Computed values

| crystal | symmetry | functional | shear modulus (Hill average) [GPa] | Young's modulus (Hill average) [GPa] | elastic constant C11 [GPa] | elastic constant C12 [GPa] | elastic constant C13 [GPa] | elastic constant C33 [GPa] |
|---|---|---|---|---|---|---|---|---|
| Zr2AgCu | P4mm | EAM (force field) | 32.16 | 87.39 | 113.6 | 91.10 | 97.63 | 140.7 |